Within DFT-PBEsol, aluminum on the boron site (site 2 of 3) in KB3S5 (P1, triclinic) (1 in 12) is found to have a substitution energy of -0.78 eV.